Pb3Ge11 in #160 (on the lattice of Sn3Ge11) was studied in r2SCAN meta-GGA, where its calculated band gap equals 0.00 eV.
Measurements on MgWO4 (P2/c) find a band gap of 4.06 eV (wolframite, direct, optical absorption). Within HSE06 hybrid DFT, huanzalaite (MgWO4) is found to have a calculated band gap of 4.86 eV.
In2AlAs2Sb in #119 (at 1.5 GPa) was studied in DFT (PBEsol) (remark: doubtful: the gap is so narrow that the bands may be crossed or inverted), where its calculated band gap equals 0.13 eV.
Within DFT (PBEsol), ScHf2Rh3 in #123 is found to have a calculated band gap of 0.00 eV.
Within DFT (PBEsol), AlIn3S4 in Pm-3m is found to have a calculated band gap of 0.00 eV.
ordered SrZr0.5Ti0.5O3 in #12 (-1.6% biaxial strain in the (001) plane) was studied in PBE0, where its calculated band gap equals 4.96 eV.
Within r²SCANh, Au2InAlS2Se2 in C2 (-3% biaxial strain in the (010) plane) is found to have a calculated band gap of 2.71 eV.
Cs3Au2Br in #71 (at 4 GPa) was studied in r2SCAN meta-GGA, where its calculated band gap equals 1.79 eV.
Within HSE06 hybrid DFT, HgSc4As4Se in #160 is found to have a calculated band gap of 2.13 eV.
RuPt in #187 was studied in HISS, where its calculated band gap equals 0.00 eV.
Within HSE06 hybrid DFT, AcZn2PAs4 in #121 (remark: doubtful: the k-points may have missed a band edge, or a crossing of bands) is found to have a calculated band gap of 0.15 eV.
CuAgAl2Se2Te2 in #1 was studied in HSE06 hybrid DFT, where its calculated band gap equals 2.10 eV.